Computed values

MnY₂O₂Se₂ (space group #115) | r²SCAN and HSE06 | elastic constant C11: 169 GPa | elastic constant C12: 43.3 GPa | elastic constant C13: 43.9 GPa | elastic constant C33: 110 GPa | elastic constant C44: 25.4 GPa | elastic constant C66: 47.9 GPa
Sr₂P₇I (space group #198) | r²SCAN+rVV10 and r²SCAN | elastic constant C11: 41.1 GPa | elastic constant C12: 30.9 GPa | elastic constant C44: 21.1 GPa
Nb₂CaF₁₂ (space group #5) | r²SCAN+rVV10 and r²SCAN | elastic constant C11: 29.6 GPa | elastic constant C12: 9.6 GPa | elastic constant C13: 12.0 GPa | elastic constant C22: 29.9 GPa | elastic constant C23: 9.4 GPa | elastic constant C33: 43.2 GPa
half-Heusler IrHfSb | r2SCAN | elastic constant C11: 265 GPa | elastic constant C12: 122 GPa | elastic constant C44: 83.3 GPa
Fe₈CoZn₃O₁₆ (space group #115) | r²SCAN+U and HSE06 | elastic constant C11: 297 GPa | elastic constant C12: 106 GPa | elastic constant C13: 150 GPa | elastic constant C33: 255 GPa | elastic constant C44: 94.5 GPa | elastic constant C66: 51.5 GPa
Ca2BiVO6 (space group Cmc21) | r2SCAN | elastic constant C44: 34.9 GPa | elastic constant C55: 33.5 GPa | elastic constant C66: 13.5 GPa
yttrium heptatantalate (space group #188) | r2SCAN | elastic constant C11: 282 GPa | elastic constant C12: 236 GPa | elastic constant C13: 98.6 GPa | elastic constant C33: 389 GPa | elastic constant C44: 77.2 GPa
ordered Mg₀.₅Zn₀.₅S (space group #160) | r2SCAN | elastic constant C11: 111 GPa | elastic constant C12: 49.0 GPa | elastic constant C13: 42.0 GPa | elastic constant C33: 122 GPa | elastic constant C44: 21.5 GPa | elastic constant C14: -10.1 GPa
Li₂SO₄·H₂O (space group #4) | r2SCAN | elastic constant C46: -0.8 GPa
Al₂MgTe₂Se₂ (space group #5) | r²SCAN+rVV10 and r²SCAN | elastic constant C44: 29.4 GPa | elastic constant C55: 14.8 GPa | elastic constant C66: 27.9 GPa | elastic constant C15: -2.4 GPa | elastic constant C25: -0.6 GPa | elastic constant C35: 1.3 GPa
Sr2GeSe4 (space group Ama2) | r²SCAN+rVV10 and r²SCAN | elastic constant C44: 18.9 GPa | elastic constant C55: 16.6 GPa | elastic constant C66: 17.5 GPa
Ga₂Te₂Se (space group #9) | r²SCAN+rVV10 and r²SCAN | elastic constant C44: 22.6 GPa | elastic constant C55: 15.9 GPa | elastic constant C66: 21.5 GPa | elastic constant C15: -0.8 GPa | elastic constant C25: -0.3 GPa | elastic constant C35: -2.0 GPa
sodium cobalt carbonophosphate (space group #4) | r²SCAN+U and HSE06 | elastic constant C46: 0.8 GPa
SnY₂CaO₆ (space group #146) | r2SCAN | elastic constant C11: 253 GPa | elastic constant C12: 126 GPa | elastic constant C13: 87.7 GPa | elastic constant C33: 173 GPa | elastic constant C44: 66.0 GPa | elastic constant C14: 5.2 GPa
Zn₂GeS₄ (space group #121) | r2SCAN | elastic constant C11: 69.7 GPa | elastic constant C12: 26.8 GPa | elastic constant C13: 41.6 GPa | elastic constant C33: 73.5 GPa | elastic constant C44: 42.7 GPa | elastic constant C66: 32.5 GPa
Hg₄OF₆ (space group #186) | r2SCAN | elastic constant C11: 131 GPa | elastic constant C12: 94.3 GPa | elastic constant C13: 77.4 GPa | elastic constant C33: 123 GPa | elastic constant C44: 15.1 GPa